Simulation summary

1. Sn₆SSe₄Te (space group P3m1), on the lattice of Ge6SSe4Te: MVS calculated energy band gap 0.00 eV
2. Al₃P₂As (space group I4̄m2), at 3 GPa: SCAN calculated energy band gap 1.75 eV
3. TaIrAu (space group Imm2): HSE06 calculated energy band gap 0.00 eV
4. Hf₂InN (space group R3̄m): r2SCAN+SOC calculated energy band gap 0.00 eV
5. MgPb4Se4S (space group Immm): r2SCAN calculated energy band gap 0.73 eV
6. Mn₃Co₄Si (space group I4/mmm): r2SCAN calculated energy band gap 0.00 eV
7. ordered Mg₀.₅Cd₀.₂₅Zn₀.₂₅S (space group I4̄2m): r2SCAN+rVV10 calculated energy band gap 2.85 eV
8. La₆N₂O₂Se₃S (space group Cm): HSE06 calculated energy band gap 2.85 eV
9. TiSi2C3 (space group P3m1): rev-vdW-DF2+SOC calculated energy band gap 1.21 eV
10. Sc₂SnSe (space group R3̄m), on the lattice of Sc2GeSe: HSE06 calculated energy band gap 0.00 eV
11. Ca₂Pt₂CoNiP₄ (space group C222): HSE06 calculated energy band gap 0.00 eV
12. Hf2Mn3Ir (space group R-3m): PBEsol+SOC (remark: not the ground state) calculated energy band gap 0.00 eV
13. NaGeSb (space group P6₃mc): HSE06 calculated energy band gap 0.48 eV
14. Zr₃S₅Se (space group Cm), on the lattice of Sn3S5Se: r2SCAN+rVV10 calculated energy band gap 1.10 eV
15. LaYO₃ (space group P3̄m1), +2% uniaxial strain along [0001], other dimensions held: LDA calculated energy band gap 3.91 eV
16. V₄AlSnC₂ (space group P6̄m2): HSE06 calculated energy band gap 0.00 eV